Computed values

crystal  space group  functional  remark  effective mass of electrons [mₑ]
YRbCl2Br2  R3m  r²SCAN  doubtful  2.69
KAsSe3  Immm  r²SCAN  -  0.45
PbCdSSe  R-3m  PBEsol  -  0.19
Zn6MgS6Se  R3m  r²SCAN  -  0.19